ordered Ge1.5Si1.5N4 in Pm, no. 6, Bi_Ge defect (site 3 of 3), 1 out of 6 / DFT (PBE) (remark: doubtful) / substitution energy: 5.24 eV
ordered Ge0.5Si0.5O2 in P-421m, no. 113 / r2SCAN meta-GGA / computed largest energy gap near the Fermi level: 3.625 eV / computed E_gap (HOMO-LUMO): 3.625 eV
Mg6S2Se3Te in Pm / DFT-LDA / conduction-band effective mass: 0.19 mₑ
In3GaGeTe5 in C2, no. 5, Bi_Te defect (site 5 of 5), 1 out of 15 / r2SCAN meta-GGA / unit-cell parameter a: 7.467 Å / b: 21.64 Å / cell length c: 4.342 Å / mean dopant–neighbour distance over the 6 closest atoms: 3.023 Å / change in cell volume per atom: 0.065 %
ordered In0.25Ga0.25Al0.5P in Cm, no. 8 / DFT (PBE) / volume: 22.1 Å³/atom
Al2GaBNP3 in Amm2, Si substituting for N, 1 in 4 / PBEsol+D3 (remark: doubtful: it includes the strain energy of another functional's geometry) / substitution energy: 3.20 eV
LiMg6GaO8 in P4/mmm, no. 123, Au_Mg defect (site 2 of 3), 1 out of 12 / BLYP / cell spin magnetic moment: 1 μB / highest spin magnetic moment among all atomic sites: 0.462 μB
AlNbN2Br2 in Pm, no. 6 / PBE+D3(BJ) (remark: without LO-TO splitting) / highest-frequency Γ mode without LO–TO splitting: 730 cm⁻¹
ordered Zr0.5Ti0.5N(0 0 1) surface in Pmmn, no. 59, d_slab = 12.4 Å / DFT (PBE) / N(E) within ~0.2 eV of E_F: 0.474 states/eV per atom
tin antimonide, (100)-oriented slab, with a thickness of about 15 Å / DFT (PBEsol) / unit-cell parameter a: 3.133 Å / b: 5.945 Å / ⟨d_NN⟩: 3.026 Å / distance between the outermost atomic planes: 12.04 Å
Ru4GeB in P4mm / DFT (PBEsol) / volume: 12.9 Å³/atom
fcc copper(0 0 1) surface, d_slab = 8.9 Å / r2SCAN meta-GGA / vacuum work function: 4.43 eV; vs measured: work function 4.59 eV (fcc, single crystal, (001) face)
rocksalt barium monoxide(0 0 1) surface, d_slab = 13.7 Å / HSE06@PBE / computed band-gap energy: 3.35 eV; vs measured: bulk BaO (NaCl structure, Fm-3m): band gap 3.98 eV (2 K, direct, at X)
InGa2PAs2 in P3m1, no. 156, Pb_In defect, 1 out of 4 / r2SCAN meta-GGA / unit-cell parameter a: 4.085 Å / cell length c: 10.07 Å / mean dopant–neighbour distance over the 4 closest atoms: 2.692 Å / change in cell volume per atom: 2.088 %
GeSi2O6 in C2, no. 5, neutral Ge_Si defect, 36-atom simulation cell / r2SCAN meta-GGA / computed largest energy gap near the Fermi level: 5.335 eV / computed E_gap (HOMO-LUMO): 5.335 eV
hexagonal lanthanum(III) oxide, Ce_La defect, 1 out of 12 / PET-OMat-S (machine-learned potential) / substitution energy: 0.16 eV
ordered GaP0.5Sb0.5 in R3m, no. 160 / DFT (PBE) / unit-cell parameter a: 4.146 Å / cell length c: 20.39 Å
zirconium oxide, (001)-oriented slab, approximately 8 Å thick, with Ge on the outermost Zr sites / DFT (PBEsol) / electron affinity χ: 4.45 eV
2H-SiC in P63mc / revPBE / computed largest energy gap near the Fermi level: 2.297 eV / computed E_gap (HOMO-LUMO): 2.297 eV; vs measured: band gap 3.3 eV (2H, indirect)
pyrochlore calcium pyroniobate, Ta_Nb defect, 1 out of 8 / HSE06@PBE / computed largest energy gap near the Fermi level: 3.762 eV / computed E_gap (HOMO-LUMO): 3.762 eV; vs measured: undoped Ca2Nb2O7 (phase not stated): band gap 4.3 eV (powder)
GaAl4P3As2 in Cm, neutral As vacancy (next to 1 Al and 3 Ga), 30-atom cell, from the pure elements / vdW-DF-C09 (remark: doubtful: it includes the strain energy of another functional's geometry) / formation energy: 2.98 eV
WMoSeSTe2, sheet / r2SCAN meta-GGA (remark: doubtful) / ionization energy: 5.76 eV
wurtzite zinc telluride(10-10) surface, d_slab = 11.1 Å / DFT (PBEsol) / ionization energy: 5.16 eV; vs measured: ZnTe (cubic): ionisation energy 5.76 eV (298 K, photoelectric threshold)
TiTaNbC3 in Cm, no. 8, neutral Ta_Ti defect, biaxially strained by +0.75% in the (10-10) plane, cell of 24 atoms / r2SCAN meta-GGA / N(E) within ~0.4 eV of E_F: 0.310 states/eV per atom